With DFT-r2SCAN, we obtain for NiGe$_2$ (C2/m) (+3% uniaxial strain parallel to [100]) a density of electronic states g(E) within roughly 0.2 eV on either side of the Fermi level of 0.329 states/eV per atom, a strain energy per atom of 5.742 meV per atom and a σ (uniaxial, tension positive) of 4.119 GPa.
Calculations on PdCu$_8$ (I4/mmm) (+2.4% uniaxial strain parallel to [001]) with DFT (LDA) yield a calculated band gap of 0.00 eV.
Calculations on CuAu$_5$In$_2$ (Pmm2) with r2SCAN-L (remark: doubtful: it includes the strain energy of another functional's geometry) yield a formation energy per atom of -0.09 eV/atom.
Calculations on Ti$_2$NbGa$_2$ (P4/mbm) with LAK yield a density of electronic states g(E) within roughly 0.2 eV on either side of the Fermi level of 0.899 states/eV per atom.